Calculated properties

HfBr4 on TiN(111) with θ(O) = 1 ML in the next N lattice positions and θ(H) = 1/3 ML on top of the O, coverage 1.08 per nm², intact by rev-vdW-DF2 (remark: not checked against measurements; an idealized termination) → adsorption energy (negative if bound) -1.16 eV
CH3CH(CH3)NHCCH* on Co/Si-terminated CoSi(100) by rev-vdW-DF2 (remark: this method missed its lab check) → adsorption energy (negative if bound) -2.87 eV, formation energy (against CH4(g), NH3(g) and H2(g)) 4.13 eV
EtSH adsorbed on a free monolayer of MoS2, coverage 0.72 per nm², intact by ωB97M-V//r2SCAN+rVV10 (remark: not checked against measurements) → adsorption energy (negative if bound) -0.39 eV
RuCp2 adsorbed on bare C54-TiSi2(001), coverage 0.64 per nm², intact by optB88-vdW (remark: not checked against measurements; partly dissociated, with a bond stretched by over 18%; the thin slab distorts; the surface is metastable, as it has a lower form) → adsorption energy (negative if bound) -2.30 eV